Simulation summary

r²SCAN ΔSCF on r²SCAN+rVV10 geometries run on bare Si(100) slab with p(2×2) dimer buckling, N atom (bonded to 3 H, and to Si of the surface) of intact adsorbed NH3, 0.85 nm⁻² coverage finished: nitrogen 1s ionisation energy referred to the adsorbate-free surface's vacuum level after calibration against a single measured line = 406.90 eV
r²SCAN+rVV10 run on an adatom of Al on free-standing monolayer 1T-SnSe2 (remark: depends on the cell's size; not checked against measurements) finished: binding energy of the free neutral atom to the sheet (positive if bound) = 4.28 eV
r2SCAN run on AlN (space group P63mc), wurtzite structure, in shear on (10-10) along [0001], other stresses relaxed finished: min. phonon freq. (17.5% shear strain, small-supercell q-points, excl. Γ acoustic modes, imaginary if < 0) = 4.35 THz, min. phonon freq. (24.5% shear strain, small-supercell q-points, excl. Γ acoustic modes, imaginary if < 0) = 3.37 THz
ωB97M-V//ωB97X-D3(BJ) run on gas-phase dissociative electron attachment e⁻ + Rh(EtCp)(cod) → Rh(cod)⁻ + EtCp, cod: 1,5-cyclooctadiene (remark: not checked against measurements; a ground state's spin is unsure) finished: thermochemical threshold Eth(0 K) = 3.93 eV
PBEsol on HSE06 geometries run on InGaZnO4 (space group P2/m), O_i defect, Ga and Zn ordered in rows, charge +1, spin 1/2, about Cs symmetry, nucleus: In with 6 O at 2.09 to 2.27 Å, 2.99 Å from the atom with the most spin, mean of 2 alike (remark: the state is in doubt) finished: NQCC of ¹¹⁵In = 178 MHz, Voronoi spin population of the atom = 0.006 electrons
transition-state theory on r²SCAN+rVV10 run on pristine rutile TiO2(110), etch step *OH + *OH → *O + H2O(g) (H2O forming from OH and a neighbouring OH; once the site has reacted with 2 HBr), surface area of 1.15 nm² per cell (remark: not checked against measurements; sensitive to the slab's thickness; the initial surface may have a lower form; the products lie above the transition state) finished: log10 k for crossing the barrier at 25 °C (k in s⁻¹) = -10.4, log10 k for crossing the barrier at 250 °C (k in s⁻¹) = -0.3, log10 k for crossing the barrier at 600 °C (k in s⁻¹) = 5.0
rev-vdW-DF2//r²SCAN+rVV10 run on pristine W(110), imidazole adsorbed, A = 1.13 nm² per cell (remark: this method missed its lab check on desorption) finished: molecular adsorption energy, E(surface + molecule) − E(surface) − E(molecule) = -2.49 eV
a collision-limit estimate on ωB97M-V//PBE0-D3(BJ) run on gas-phase reaction AlMe2(NHiPr) → AlMe2 + NHiPr (remark: not checked against measurements) finished: log₁₀ of the upper-bound high-pressure-limit rate coefficient in s⁻¹ at 200 °C = -28.6, log₁₀ of the upper-bound high-pressure-limit rate coefficient in s⁻¹ at 300 °C = -20.1, log₁₀ of the upper-bound high-pressure-limit rate coefficient in s⁻¹ at 400 °C = -14.2
B2GP-PLYP-D3(BJ)//ωB97X-D3(BJ) run on gas-phase dissociation MgCp(SH) → Mg(SH) + Cp (remark: not checked against measurements) finished: bond dissociation energy (BDE) at 0 K = 3.58 eV
ωB97M-V/SMD//B3LYP-D4 with 12 explicit outer waters run on [Cd(C5H7O2)(H2O)4]⁺(aq), octahedral, singlet, ligand bound by 2 carbonyl O; ligand, in any protonation state: acetylacetonate finished: net IAO charge on the outer-sphere waters = 0.25 e
r2SCAN run on C2/m β-Ga2O3 with 4.17% Ce-for-Ga substitution (1.6×10²¹ dopants per cm³), neutral dopant in a periodic supercell, site coordinated by 6 O, undoped r2SCAN lattice parameters, Cs site symmetry, without SOC (remark: not checked against measurements; dopant states pin the Fermi level, so the carrier count is an estimate) finished: band velocity relative to the undoped band's (corrected for the array's band folding, conduction band, at the level that 0.5 electrons per dopant would reach) = 0.99, spectral weight kept by the unfolded band (conduction band, at the level that 0.5 electrons per dopant would reach) = 90 %, share of the band on Ce (conduction band, at the level that 0.5 electrons per dopant would reach) = 2.4 %, share of the band on the replaced atom before doping (conduction band, at the level that 0.5 electrons per dopant would reach) = 2.2 %
PBEsol ΔSCF on r²SCAN+rVV10 geometries run on bare Mo(110) surface, C atom (bonded to 2 F and C, and to 2 Mo of the surface) of intact adsorbed hexafluorobutadiene, 0.89 nm⁻² coverage (remark: not checked against measurements; at best metastable, as a reacted form is lower) finished: C 1s binding energy shift with respect to C bound to 2 F and another C in gaseous C4F6 (adsorbate-free surface's work function added) = -3.37 eV
PBEsol run on monoclinic (P21/c) Hf0.5Zr0.5O2 with Ce on 6.25% of the cation sites, clamped to the polar phase's (001) plane at 0% biaxial strain, in its own lowest orientation, one quasi-random Hf15Zr15Ce2O64 cell (remark: not checked against measurements) finished: shortest cell edge in the pseudocubic setting = 5.061 Å, middle pseudocubic lattice parameter = 5.260 Å, pseudocubic long-axis length = 5.296 Å
optB86b-vdW run on pair of identically oriented H-MoTe2 monolayers gliding over each other from AbA BcB to AbA CaC stacking, out-of-plane pressure of 1 GPa, stacking labeled bottom to top, anions in uppercase (remark: not checked against measurements; sensitive to the choice of valence shells) finished: shear domain wall energy γDW from the Frenkel-Kontorova model = 1.093 eV/nm, formation energy of a tensile domain wall within the FK model = 1.751 eV/nm, tensile domain wall width (Frenkel-Kontorova model) = 4.39 nm
r2SCAN run on Au (space group Fm-3m), fluorine interstitial migration, path: the lowest for long-range travel (remark: the same calculation in PBEsol missed its lab check) finished: migration volume (positive if pressure raises the barrier) = -0.4 Å^3, biaxial strain sensitivity of the activation energy for migration, (111) plane, tension positive, signed minimum over orientations = -28 meV/%, rate of change of the diffusion barrier with equibiaxial tensile strain in the (111) plane, highest value over orientations = 12 meV/%, dE_m/dε (uniaxial stress ∥ [100], tensile ε > 0) = 0 meV/%
LC-ωPBE-D3(BJ)/SMD//B3LYP-D4 run on the aqueous cleavage of the Si-O bond of Si(CH3)3-OSi(CH3)3 by acid hydrolysis with H3O⁺, 3 further explicit waters, etchant at 1 mol/L, direct path with no adduct (remark: this method missed its lab check; the change with temperature is unreliable; a structure keeps a stray imaginary mode; probably too high, as the hydronium must stay beside the bond) finished: base-10 logarithm of the per-bond Eyring rate in s⁻¹ at 80 °C and an etchant concentration of 1 mol L⁻¹ = -1.5, base-10 logarithm of the per-bond Eyring rate in s⁻¹ at 160 °C and an etchant concentration of 1 mol L⁻¹ = -0.3
r²SCAN+rVV10 on rescaled PBEsol geometries run on RuAl (space group Pm-3m), (2 -1 1) face, unreconstructed, vicinal to Al-ended (100), third lowest-energy edge termination in PBEsol at midway chemical potentials, whose least coordinated atom is Ru with 8 neighbours, with 1 fewer Al atom per period than the crystal and its terraces would have (remark: not checked against measurements; run without spin, though a magnetic state lies lower) finished: workfunction = 4.66 eV
LAK on r²SCAN geometries run on amorphous In-Ga-Zn oxide (In:Ga:Zn = 4:1:1), Zn atom (bonded to 4 O at 1.91 to 2.15 Å), defect-free, quenched sample 2 (remark: such values missed their lab check; a learned potential made the glass) finished: zinc-67 quadrupolar coupling C_Q = 35.5 MHz
r2SCAN run on HfO2:Sc,W (6.25 and 3.12 cat%, respectively) in the monoclinic P21/c phase, no applied stress, one SQS realization with cell contents Hf29Sc2WO64 (remark: not checked against measurements) finished: one third of the trace of the optical dielectric tensor = 4.62
LC-ωPBE-D3(BJ)/SMD//B3LYP-D4 run on wet-etch reaction in which aqueous F⁻ breaks the Si-Si bond of silicon modeled as a Si(OH)3-SiH3 cluster, 4 added explicit waters, c(etchant) = 1 mol/L, along the associative path (remark: this method missed its lab check) finished: Δ‡G at 25 °C (greatest increase from the reactants or any preceding local minimum) = 65.0 kJ mol⁻¹, base-10 logarithm of the per-bond Eyring rate in s⁻¹ at 25 °C and an etchant concentration of 1 mol L⁻¹ = 1.4
r²SCAN ΔSCF on HSE06 geometries run on monoclinic ZrO2(001) on amorphous SiO2, mean line of the regular O atoms inside the amorphous SiO2 in a stack (remark: one small model of the interface; includes this model's interface dipole) finished: core-level O 1s binding energy (from the valence band maximum of monoclinic ZrO2, calibrated to one measured line) = 529.97 eV
HSE06 on r²SCAN+rVV10 geometries run on gadolinium-doped Hf0.5Zr0.5O2 in the polar Pca2_1 phase, Gd on 6.25% of cation sites with compensating V_O on 1.56% of O sites, film orientation (001), biaxial strain -1%, one Hf15Zr15Gd2O63 SQS, switching path: uniform, via Pbcm, oxygen through the cation planes (remark: 4f levels left out) finished: theoretical band-gap energy (at the transition state) = 4.93 eV
r²SCAN with semicore states run on non-crystalline In–Ga–Zn oxide with [In]:[Ga]:[Zn] = 4:2:3, O atom (bonded to 3 In and 1 Zn at 2.10 to 2.25 Å), pristine, quenched model 3 (remark: such values missed their lab check; a learned potential made the glass) finished: ¹⁷O quadrupolar coupling constant C_Q = 2.70 MHz
rev-vdW-DF2//r²SCAN+rVV10 run on methylated amorphous SiO2 (a model of SiOCH), with 2.8 Si-CH3 and 1.4 OH per nm², bis(acetylacetonato)dicarbonylruthenium adsorbed on a full inhibitor layer of bis(dimethylamino)dimethylsilane (bound by SiMe2(NMe2)2 + H* → SiC4H12N* + C2H7N; 0.7 per nm²), 1.45 nm² cell (remark: not checked against measurements; one patch of a glass that a learned potential made; the slab may have a lower form) finished: molecular adsorption energy, E(surface + molecule) − E(surface) − E(molecule) = -0.72 eV
r2SCAN run on amorphous In-Ga-Zn oxide (In:Ga:Zn = 3:2:1), In atom (bonded to 5 O; 2.62 Å from the defect) at an O vacancy (charge 0; the missing O was bonded to 3 In and 1 Ga; nearest metals In at 1.4 Å, Ga at 2.1 Å, In at 2.3 Å, In at 2.6 Å and Zn at 3.3 Å) (remark: such values missed their lab check, which had only other elements; a learned potential made the glass; it may ionize in a larger cell) finished: quadrupole coupling constant C_Q of ¹¹⁵In = 198 MHz, asymmetry parameter η of the electric field gradient tensor = 0.68
r²SCAN-D4/SMD//B3LYP-D4 run on aqueous oxidation of the Si-Si bond of Si(SiH3)(SnH3)(OH)-SiH3 (a cluster model of SiGeSn) by HO2⁻, 3 more waters included explicitly, 1 mol dm⁻³ etchant, oxidation proceeds stepwise (remark: this method missed its lab check; the change with temperature is unreliable; a lower path may exist) finished: base-10 logarithm of the per-bond Eyring rate in s⁻¹ at 80 °C and an etchant concentration of 1 mol L⁻¹ = 6.2
r²SCAN-D4/SMD//B3LYP-D4 run on aqueous cleavage of the Si-O bond of Si(OH)3-OCH3 (a cluster model of deposited SiO2) by OH⁻, 3 added explicit waters, c(etchant) = 1 mol/L, along the associative path (remark: this method missed its lab check) finished: Δ‡G at 25 °C (greatest increase from the reactants or any preceding local minimum) = 48.1 kJ mol⁻¹, base-10 logarithm of the per-bond Eyring rate in s⁻¹ at 25 °C and an etchant concentration of 1 mol L⁻¹ = 4.4
rev-vdW-DF2 run on *AlH(N(CH3)3) → *Al(N(CH3)3) + *H step on copper (111) (remark: this method puts whole depositions too far uphill) finished: ΔE of reaction with adsorbates at infinite separation = 0.10 eV
r²SCAN-D4/SMD//B3LYP-D4 run on Si–O bond cleavage in SiF3-OH via acid hydrolysis with H3O⁺ in water, 3 added explicit waters, c(etchant) = 1 mol/L, along the associative path (remark: this method missed its lab check; probably too high, as the hydronium must stay beside the bond) finished: Gibbs free energy change from the separated reactants to the product complex at 25 °C = 27.9 kJ mol⁻¹
detailed balance with unit sticking on rev-vdW-DF2 run on CH3NCH2 adsorbed on Si-terminated HfSi(210) (axes b < c < a) (remark: this method missed its lab check on binding energies) finished: log10(k_des/s⁻¹) at 200 °C = 0.5, log10(k_des/s⁻¹) at 300 °C = 3.5, log10(k_des/s⁻¹) at 400 °C = 5.6
ωB97M-V//ωB97X-D3(BJ) run on the gas-phase dissociative electron attachment e⁻ + AsCl2(NHMe) → AsCl2 + NHMe⁻ (remark: not checked against measurements) finished: thermochemical threshold Eth(0 K) = 2.38 eV
r2SCAN run on Mo3Al (space group Pm-3n), free-standing (100) slab, 0.93 nm thick,, 7-atomic-layer film at 300 K, mixed Al–Mo termination at each surface, current flow along the less conducting <100> direction in the film plane (remark: not checked against measurements) finished: conductance per unit width in the ballistic limit (Fermi energy shifted by -0.2 eV) = 7.52 G₀/nm, conductance per unit width in the ballistic limit (Fermi energy shifted by -0.1 eV) = 7.77 G₀/nm, conductance per unit width in the ballistic limit (Fermi energy shifted by +0.1 eV) = 6.75 G₀/nm, conductance per unit width in the ballistic limit (Fermi energy shifted by +0.2 eV) = 7.24 G₀/nm